## fcc iridium (100) surface with one adsorbed carbon atom per cell, 118 Å² surface cell
PBEsol + SOC + Boltzmann transport results
remark: the same calculation in r2SCAN missed its lab check
drift-momentum loss fraction 1 − p on electron scattering (specular = 0): 0.438
slope of film resistivity versus inverse thickness per surface, thick-film limit: 3.37 μΩ cm nm
defect cross-section for diffuse scattering: 20.0 Å²
increase in ρt over the clean surface, normalized to 1 defect per nm²: 1.53 μΩ cm nm